DFT results

## NaMoN2 [#194]
PBE results
density: 5.47 g/cm³
energy above competing phases: 45 meV/atom
cohesive energy: 4.83 eV/atom
states at Fermi level: 0.75 per eV per atom

## Li2Be3Si [#149]
r2SCAN results
density: 1.45 g/cm³
energy above competing phases: 124 meV/atom
cohesive energy: 3.23 eV/atom
states at Fermi level: 0.16 per eV per atom

## bismuth niobate [#5]
r2SCAN results
density: 6.55 g/cm³
energy above competing phases: 104 meV/atom
cohesive energy: 5.52 eV/atom
experiment: BiNbO4 (phase not stated): density 7.297 g/cm³ (from XRD lattice parameters)

## LiMgIrAl [F-43m]
r2SCAN results
density: 7.28 g/cm³
cohesive energy: 3.95 eV/atom
states at Fermi level: 0.38 per eV per atom